DFT results

We ran PBEsol on tetragonal OSmSn (P4/nmm, No. 129) and found that its lowest optical phonon frequency at Γ (imaginary shown as negative) is 37.74 cm^-1. When ZnFe2CrO6 (R3) is calculated with MACE-MPA-0 (machine-learned potential), the lowest optical phonon frequency at Γ (imaginary shown as negative) is 94.20 cm^-1. When hexagonal Ir₆TiV (P6̄m2, No. 187) is calculated with PBEsol, the lowest optical phonon frequency at Γ (imaginary shown as negative) is 94.80 cm^-1. When tetragonal SeSn₃Te₂ (I4/mmm, No. 139) is calculated with r2SCAN, the lowest optical phonon frequency at Γ (imaginary shown as negative) is -75.70 cm^-1.